| formula | functional | remark | energy of formation [eV per atom] |
|---|---|---|---|
| fcc LaH₃ | r2SCAN meta-GGA | doubtful: it includes the strain energy of another functional's geometry | -0.7 |